Calculated properties

MgZn<sub>11</sub>Mo<sub>12</sub>O<sub>48</sub> [C2, #5] by r2SCANh → E<sub>form</sub> -2.0 eV/atom
Fe2Co3Al [P-3m1], (10-13) surface by r2SCAN → WF 4.6 eV
MnCr<sub>2</sub>Se<sub>4</sub> [C2/m, #12] by r2SCAN → mean atomic volume 20 A^3/atom
Sm<sub>3</sub>WO<sub>6</sub>(BO<sub>3</sub>) [P6<sub>3</sub>, #173] by r2SCAN → mean atomic volume 12 A^3/atom
MgCdSi<sub>2</sub>P<sub>4</sub> [I-4, #82] by r2SCAN+rVV10 → crystal density 3.15 g/cm^3, decomposition energy (negative if stable) -2 meV/atom, atomisation energy per atom 3.77 eV/atom
Sr<sub>24</sub>CrW<sub>7</sub>O<sub>48</sub> [P-1, #2] by r2SCANh → mean atomic volume 14 A^3/atom
pyrochlore Y<sub>2</sub>V<sub>2</sub>O<sub>7</sub> by r2SCAN → particle elongation (Gibbs–Wulff construction) 1, Wulff shape flatness 1, Wulff-shape surface energy Σγ_hkl A<sub>hkl</sub>/ΣA_hkl 0.961 J/m2, formation energy E<sub>f</sub> of 5 nm NPs -3.156 eV/atom
Na<sub>4</sub>MgSi<sub>2</sub>Se<sub>6</sub> [C2, #5], neutral Se vacancy defect (Vac<sub>Se</sub>), in the selenium-rich limit by r2SCANh → defect formation enthalpy ΔH<sub>f</sub> 2.8 eV
Lu2O3 [Ia-3] by G0W0@r2SCAN → calculated G0W0 band gap 5.90 eV [observed: band gap 5.8 eV (cubic)]
Bi<sub>3</sub>TaO<sub>7</sub> [C222<sub>1</sub>, #20] by HSE06 → E<sub>form</sub> -1.7 eV/atom
Sc<sub>5</sub>Ti<sub>3</sub>N<sub>8</sub> [R-3m, #166], (01-12) face by r2SCAN (remark: on the Sc3TiN4 side of (01−12), next to N and Sc) → E<sub>a</sub>(H<sub>2</sub>* dissociation, r2SCAN) 0.64 eV, r2SCAN H<sub>2</sub>(g) dissociative chemisorption barrier 0.542 eV, H<sub>2</sub> dissociated-state energy with the fragments next to each other (r2SCAN meta-GGA) 0.44 eV, r2SCAN saddle-point energy for H<sub>2</sub> dissociation 0.54 eV
CoGa2Al [Cmcm] by r2SCAN → mean atomic volume 14 A^3/atom